Computed values

Crystal	Space group	Case	Theory	Remark	Result
Ni6Mn3CrNb2	C2/m	-	PET-OMat-S (machine-learned potential)	without LO-TO splitting	highest zone-center phonon 268 cm-1
BiBaO3	Pm-3m	-	MACE-MPA-0 (machine-learned potential)	-	formation energy -1.96 eV/atom
VNbCu2O6	R3	-4.5% uniaxial strain along [0001]	mBJ	doubtful	electron effective mass 2.55 m_e
PtZr6Se2	P-62m	-	r2SCAN+rVV10	doubtful: it includes the strain energy of another functional's geometry	formation energy -0.96 eV/atom
C12H8AgN5Te3	C2	-	HSE06+D3(BJ)	-	electron effective mass 2.11 m_e
NbB4	Immm	-	r²SCAN	-	formation energy -0.09 eV/atom
Cr3Mo5	P4/mmm	-	r²SCAN	-	density 9.346 g/cm³; mean distance to the nearest neighbour 2.617 Å; lattice constant a 3.046 Å; lattice constant c 12.18 Å; mean distance from the Mo site to its first shell of neighbours 2.798 Å
KBaAs	F-43m	-	GGA-PBEsol	-	shear modulus (Hill average) 11.44 GPa; Young's modulus (Hill average) 29.63 GPa; elastic constant C11 45.27 GPa; elastic constant C12 13.57 GPa; elastic constant C44 9.17 GPa
CoPtPd2	I-4m2	-	HSEsol	-	calculated band gap 0.00 eV
Sn2IrMg	Cmcm	-	r2SCAN+rVV10	doubtful: it includes the strain energy of another functional's geometry	formation energy -0.38 eV/atom
Ni3Pt3Ge4	Cm	at 5 GPa	r²SCAN	-	volume 14.2 Å³/atom
Sn2GeSe6	P-3m1	-	TPSS	doubtful: it includes the strain energy of another functional's geometry	formation energy -0.31 eV/atom
C10H10F6IN2P	C2/m	-1.5% biaxial strain in the (100) plane, other dimensions held	rVV10	doubtful	hole mass (harmonic mean over directions) 1.556 m_e
GaLiSe2	I-42d	-	LDA	doubtful: it includes the strain energy of another functional's geometry	formation energy -0.91 eV/atom
Hf4Cd3MgN8	C2	on the lattice of MgZn3Hf4N8	HSE06	-	calculated smallest direct gap 3.366 eV
Gd2S3-type Y2O3	Pnma	+1.6% biaxial strain in the (001) plane	GGA-PBEsol	-	electron effective mass 0.70 m_e